Calculated properties

According to PBE+U, GdBiFe₂O₆ (space group Pmc2₁, orthorhombic) has an E_f of -2.3 eV atom⁻¹.